## second TS for breaking the Si-Si bond of Si(SiH3)F2-SiH3 (model cluster for silicon) by HF2⁻ in water, 1 further explicit water, etchant at 1 mol/L, associative path; at this point: Si-Si breaks
B3LYP-D4/C-PCM results
internuclear distance of the scissile Si–Si bond to the leaving group: 3.732 Å
modulus of the imaginary frequency ω_i: 79 cm⁻¹

## intermediate in the aqueous oxidation of the Si-Si bond of SiH3-SiH3 (a cluster model of silicon) by HO2⁻, 6 further explicit waters, etchant at 1 mol/L, multistep oxidation; at this point: with the bond whole
B3LYP-D4/C-PCM results
internuclear distance of the scissile Si–Si bond to the leaving group: 2.350 Å